Computed values

hydroxylated wurtzite ZnO(0001), with 5.6 bridging OH per nm², surface O atom (bonded to H and 2 Zn; donating an H bond to F; 0.2 Å above the adsorbate-free surface's top heavy atom) beside reacted HF (split into F (on Zn) and H (on O)), coverage 0.92 per nm² / HSE06 ΔSCF on r2SCAN+rVV10 geometries (remark: its lab check passed, but had no case like this; the slab has an unscreened polarization field; the slab's own field lowers the top's lines by roughly 0.2 eV against the substrate's; other products may be lower) / EB(O 1s) (adsorbate-free surface E_vac = 0, calibrated to one experimental line) 533.49 eV / EB(O 1s) − EB(substrate O 1s) 0.38 eV
HNCO adsorbed on α-cristobalite SiO2(101) with 4.9 single silanols per nm², coverage 0.61 per nm², intact / r2SCAN+rVV10 (remark: at best metastable, as a reacted form is lower in r2SCAN+rVV10) / surface preparation energy (distortion to the adsorption geometry) 0.16 eV / adsorbate preparation energy 0.03 eV / adsorbate-slab interaction energy, excluding deformation energies -0.75 eV / adsorption energy contribution from nonlocal vdW correlation -0.13 eV / adsorption ΔZPE 0.05 eV / highest harmonic vibrational frequency of the adsorbate 3324 1/cm